Computed values

## amorphous 3:1:1 indium-gallium-zinc oxide, In atom (bonded to 6 O; 3.88 Å from the defect) at an O vacancy with one H 3.9 Å away (charge +1; as H on metal; the missing O was bonded to 1 In and 3 Zn; the metals nearest to the vacant site are Zn at 2.0 Å, Zn at 2.1 Å, Zn at 2.4 Å, In at 2.5 Å and In at 3.0 Å)
HSE06 on r²SCAN geometries results
remark: such values missed their lab check, which had only other elements; a learned potential made the glass; the sign means little, as η is near 1
quadrupole coupling C_Q of ¹¹⁵In: -191 MHz

## zinc-blende ZnS (space group F-43m), W on Zn's site
r²SCAN with HSE06 band edges results
remark: spin-orbit coupling matters here, and is left out; less sure for a partly filled d or f shell; a charge may not be stable; an unsure finite-size correction; the host's gap may be too narrow
transition level above valence band (+3/+2): 0.01 eV
transition level below conduction band (+3/+2): 3.36 eV